Compound  Space group  Case  Theory  Strain component in the direction normal to (0001) [%]
hexagonal GST147  P3̄m1  (0001) in-plane biaxial strain of -1%  rev-vdW-DF2  1.079
CuPt-ordered InGaAs₂  R3m  (0001) in-plane biaxial strain of -1%  DFT-PBEsol  0.551
Nb2CAs MAX phase  P63/mmc  -0.75% biaxial strain in the (0001) plane  DFT-r2SCAN  0.643
α-aluminum orthoarsenate  -  (0001) in-plane biaxial strain of +1%  DFT-PBE  -0.449
h-boron nitride  -  (0001) in-plane biaxial strain of -2%  rev-vdW-DF2  -0.330
TaNbMo₂Co₁₂  P6̄m2  (0001) in-plane biaxial strain of +1%  DFT-PBE  -0.623
SiGe  R3̄m  (0001) in-plane biaxial strain of -1%  DFT-PBEsol  0.433
Ti3Co3Ge2Si  P-6  -2% biaxial strain in the (0001) plane  DFT-PBEsol  2.009
PbSiSe₃  R3m  (0001) in-plane biaxial strain of -0.8%  rev-vdW-DF2  0.888
anti-NiAs-type niobium(III) nitride  -  (0001) in-plane biaxial strain of -0.5%  DFT-PBEsol  0.277
La₄Zr₃O₁₂  R3̄  (0001) in-plane biaxial strain of +0.5%  DFT-PBEsol  -0.503
1T-titanium(IV) telluride  -  (0001) in-plane biaxial strain of -0.8%  r2SCAN+D3(BJ)  0.662
NbWCN  P3m1  (0001) in-plane biaxial strain of +2.25%  DFT-PBE  -0.766
rhombohedral chromium sesquiselenide  -  (0001) in-plane biaxial strain of +2.4%  DFT-PBE  -1.983
GeSi2  P-3m1  +2% biaxial strain in the (0001) plane  DFT-PBEsol  -0.789
NiCu₃  R3̄m  (0001) in-plane biaxial strain of +2%  DFT-PBEsol  -1.435